DFT results

At the r²SCAN level, KS$_{2}$VO$_{7}$ [P1] shows a total magnetic moment per atom of 0.18 Bohr magnetons per atom.
At the GGA-PBEsol level, Mg4V2O9 [P-3c1] (remark: doubtful: it includes the strain energy of another functional's geometry) shows a heat of formation of -2.63 eV atom⁻¹.
At the PBE+D3(BJ) level, TiZrTaNbS$_{8}$ [P2/m] (lattice fixed to that of HfZrTaNbS$_{8}$) (remark: doubtful) shows a N(E) within ~0.4 eV of E$_{F}$ of 0.423 states/eV per atom.
According to PET-OMat-S (machine-learned potential), Au$_{3}$In$_{2}$Sn [C2/m] has a heat of formation of -0.12 eV atom⁻¹.
At the SevenNet-l3i5 (machine-learned potential) level, Zr$_{2}$NbN$_{3}$ [P-3m1] shows a volume of 11.8 Å³ per atom.
At the GGA-PBE level, Cu2OSe [P-4m2] (-0.8% biaxial strain in the (001) plane) shows a strain component in the direction normal to (001) of 0.677 %.
According to GGA-PBEsol, R8 Ge has a N(E) within ~0.2 eV of E$_{F}$ of 0.130 states/eV per atom and a relative energy ΔE vs. the lonsdaleite-type polymorph of 93.90 meV/atom.
At the SevenNet-l3i5 (machine-learned potential) level, Mn2MgB2 [Cmmm] (remark: without LO-TO splitting) shows a maximum zone-center phonon frequency (no LO-TO splitting) of 871 cm-1.
At the GGA-PBEsol level, LiBS$_{2}$ [R3m] (lattice fixed to that of LiBSe$_{2}$) shows a lowest q = 0 optical phonon frequency ν$_{opt}$ (minus sign if imaginary) of 37.45 cm-1.
At the LDA level, Mg$_{2}$PdZn [P4/mmm] (+1% strain along [001], no Poisson relaxation) shows a N(E) within ~0.2 eV of E$_{F}$ of 0.306 states/eV per atom.
According to PBE+U, Mn$_{2}$CrFe$_{3}$O$_{8}$ [R-3m] has a largest single-site spin moment (m$_{max}$) of 4.500 Bohr magnetons.
At the Stillinger-Weber (force field) level, Hg$_{8}$S$_{7}$Se [P3m1] shows a volume of 25.5 Å³ per atom.